DFT results

CdCa2Sb2 in Pnma by HSE03 -> calculated smallest direct gap 0.771 eV